Simulation summary

| Crystal | Space group | Case | Functional | Remark | Result |
|---|---|---|---|---|---|
| nitrogen-doped InP (F-43m) with a dopant concentration of 3.1×10²⁰ atoms/cm³ (1.56% of the phosphorus replaced) | - | periodic array of neutral dopants, at the undoped r2SCAN+rVV10 lattice, no spin-orbit coupling | DFT-r2SCAN | not checked against measurements | shift on doping of the lowest level into which the conduction band edge splits -0.280 eV; spectral weight of the lowest level into which the conduction band edge splits 69 %; shift on doping of the second-lowest level into which the conduction band edge splits 0.396 eV; spectral weight of the second-lowest level into which the conduction band edge splits 29 % |
| GaP | F-43m, #216 | nickel interstitial at the Ga-core 90-degree Shockley partial, Burgers vector 1/6⟨112⟩, line along ⟨110⟩, glide plane (111), core structure: glide set, with the double-period reconstruction, one defect per 15.4 Å of line | DFT-r2SCAN | - | distance from Ni to its nearest atom (in the bulk, charge 0) 2.26 Å; Löwdin charge of Ni (in the bulk, charge 0) 0.52 e; relaxation volume (in the bulk, charge 0) 6.0 Å³ |
| sphalerite-type ZnS(110), clean surface | - | etch step HF(g) → F (on 1 Zn) + H (on 1 S), with the surface's Zn-S parted (HF splitting its H-F bond, starting over Zn and S), 1.22 nm² cell | r2SCAN+rVV10 | - | F-H distance at the transition state (a bond that the reaction breaks) 1.35 Å; lower bound on the transition state's imaginary frequency 117 cm-1 |
| near-interface N_O plus H in an a-SiO2/a-InGaZnO4 stack | - | 1.3 Å into the amorphous InGaZnO4 from interface 1 | TASK | one site in one model; a metastable level in HSE06; the glass itself may hold the carrier; the passivant doesn't stay bonded at the defect; includes a wider rearrangement of the stack; an unsure charge correction; the same calculation in HSE06 missed its lab check | transition level above valence band of amorphous InGaZnO4 (+6/+5) 1.70 eV; transition level above valence band of amorphous InGaZnO4 (+4/+3) 2.17 eV |
| initially bare Al(110), then modified (added O: 1.1 per nm²) | - | recoil ejection of O from the surface, kick along the outward normal to the O atom, which has 3 O-Al bonds to the surface and is outermost, 0.90 nm² cell at 0 K | r2SCAN molecular dynamics | this method missed its lab check on differences between elements' cohesive energies; from the kinematics of one elastic head-on hit from behind, so not a sputtering threshold | minimum He ion energy to give the threshold recoil 13.8 eV; minimum Ne ion energy to give the threshold recoil 8.96 eV; minimum Ar ion energy to give the threshold recoil 10.8 eV; minimum Kr ion energy to give the threshold recoil 16.4 eV; minimum Xe ion energy to give the threshold recoil 22.8 eV; minimum electron energy to give the threshold recoil 60.8 keV |
| reaction Si2Cl6* → 2 SiCl3* on Si-terminated CoSi2(111) precovered with 0.7 iPr-dad per nm² | - | 1.49 nm² cell, iPr-dad: 1,4-diisopropyl-1,4-diazabutadiene | optB88-vdW//rev-vdW-DF2 | the same calculation in rev-vdW-DF2 missed its lab check on clean surfaces' barriers; only an estimate, as no saddle converged | activation barrier from the adsorbed reactant 1.21 eV; energy of the transition state relative to the gas-phase reactant 0.30 eV |
| α-Al2O3 | R-3c | Ca on Al's site next to Ge on Al's site, charge +1, spin 1/2, about C1 symmetry, nucleus: Ca with 6 O at 2.06 to 2.37 Å, part of the defect, 4.08 Å from the atom with the most spin | r2SCAN on HSE06 geometries | the isotropic part lacks core polarization | isotropic ⁴³Ca hyperfine coupling a -10.2 MHz; axial ⁴³Ca hyperfine coupling b (A∥ = a + 2b) -3.75 MHz |
| GaN | - | pair made of a Ga monovacancy and a Zn-for-Ga substitution (VGa–ZnGa), net spin 1 μB at charge +1 and 0 μB at charge 0 | DD-r2SCAN | the same atoms are lower as another defect; such values missed their lab check | vertical emission energy if radiative (electron capture at charge +1) 1.59 eV; vertical photoionization energy (electron release from charge 0) 2.90 eV; vertical emission energy if radiative (hole capture at charge 0) 0.79 eV; vertical photoionization energy (hole release from charge +1) 2.11 eV |
| Re on W's site in amorphous W4N | - | mean over sites | PBEsol on r2SCAN geometries | not checked against measurements; a learned potential made the glass | substitution energy (against bulk Re and bulk W) -0.14 eV |
| 2H-stacked MoS2 (P63/mmc) in which tantalum substitutes for 3.12% of the molybdenum atoms (impurity density 5.8×10²⁰ cm⁻³) | - | bulk layered crystal, periodic array of neutral dopants, at the undoped r2SCAN+rVV10 lattice | r2SCAN on r2SCAN+rVV10 geometries | the same calculation in HSE06 missed its lab check | change from spin-orbit coupling in the optical effective mass (undoped host with as many holes in rigid bands) 0.0 % |
| Ru | P6_3/mmc, #194 | Ti_Ru + N_i defect complex, 96-site supercell, 3.36 Å apart, sharing 3 host neighbours, N beside 6 Ru | RPBE on rescaled r2SCAN geometries | not checked against measurements | binding energy (positive if they attract) 0.153 eV |
| uncovered (111) face of iridium | - | band of the symmetric C-H stretch of CH2 bonded to C and Ir (mixed with the antisymmetric C-H stretch of CH3 bonded to C; one mode per cell) at the reacting site before the step ZnEt* → Zn* + Et* (earlier: ZnEt2 dissociates at its bond to Et), 1.0 nm² cell | r2SCAN+rVV10 | noisy force constants | Cartesian force constant between the bond's two atoms (along the bond) 29.4 eV/Å² |
| BaO3Ti(110) surface | P4mm, #99 | tetragonal perovskite structure, 16.8 Å slab, a cut that shares one atomic plane's atoms between the two sides, with O outermost on both sides, reconstructed in a cell of 6.96 × 6.96 Å at 107°, for the O atom 0.97 Å below the outermost atom | DFT-r2SCAN | in r2SCAN the structure is unstable, or nearly so, even before it's strained; may depend on the slab's thickness | Bader charge -1.28 e; shortest O-Ti distance 1.852 Å |
| AsGa | - | pair made of an As monovacancy and an O-for-As substitution (VAs–OAs), net spin 0 μB at charge +2 and 1 μB at charge +1, in a metastable form at charge +2 | HISS | one charge is never the lowest (negative U) | mass-weighted displacement ΔQ between the charge states (+2/+1) 6.59 amu^½ Å; largest displacement of an atom between the charge states (+2/+1) 0.55 Å |
| N5Ta4 | I4/m, #87 | Ni-for-N substitution (NiN), the lowest of the inequivalent sites | DFT-r2SCAN | - | Bader charge of Ni -0.30 e; magnetic moment of Ni 0 μB; relaxation volume 2.5 Å³; shortest Ni-N distance 2.31 Å; shortest Ni-Ta distance 2.52 Å |
| GaInO4Zn | P2/m, #10 | Ir-for-Ga substitution (IrGa), Ga and Zn ordered in rows, charge 0, spin 1, about Cs symmetry, nucleus: Zn with 4 O at 1.96 to 2.00 Å, 3.44 Å from the atom with the most spin, mean of 2 alike | DFT-HSE06 | the isotropic part lacks core polarization | isotropic ⁶⁷Zn hyperfine coupling a 3.27 MHz; axial ⁶⁷Zn hyperfine coupling b (A∥ = a + 2b) 0.47 MHz |